Computed values

We ran rev-vdW-DF2 on Al(acac) adsorbed on Al/Ni-terminated NiAl(110) (acac: acetylacetonate) and found that its shortest adsorbate-to-substrate Al–Ni bond distance is 2.34 Å, its nearest-neighbour distance from adsorbate Al to surface Al is 2.85 Å, its maximum C–C bond distance in the adsorbate is 1.49 Å, its intra-adsorbate Al–O bond length is 1.83 Å and its intra-adsorbate C–O bond length is 1.30 Å.